MnNi5Al [P4/mmm, no. 123]
functional: hybrid DFT (HSE06)
remark: not the ground state; doubtful: it relaxed to a cell whose proportions differ from the given one's by over 8%
volume: 13 Å³/atom

Ti2Te3 [R-3, no. 148], +1.5% biaxial strain in the (10-10) plane
functional: PET-OMat-S (machine-learned potential)
volume: 26 Å³/atom

Se2S [P2_1, no. 4], at 2 GPa
functional: r2SCAN+D3(BJ)
volume: 24 Å³/atom

ordered PbMnS0.5Te1.5 [C2/m, no. 12]
functional: DFT (PBEsol)
remark: not the ground state
volume: 26 Å³/atom